V2MnRu3 (P4/mmm, no. 123)
functional: PBEsol
remark: not the ground state
volume: 13.1 Å³ per atom

Na3LiC2O6 (P-6m2, no. 187)
functional: HSE06
volume: 12.2 Å³ per atom

InGaSSe2 (R3m, no. 160)
functional: rev-vdW-DF2
volume: 24.8 Å³ per atom

Sc2CoRuC4 (P-4m2, no. 115)
functional: PBEsol
volume: 10.7 Å³ per atom